Computed values

Within AM05, a neutral molybdenum vacancy in rubidium lanthanum molybdenum oxide RbLaMo<sub>2</sub>O<sub>8</sub> (P4/nnc) (supercell of 24 atoms) (remark: doubtful) is found to have a computed largest energy gap near the Fermi level of 2.189 eV.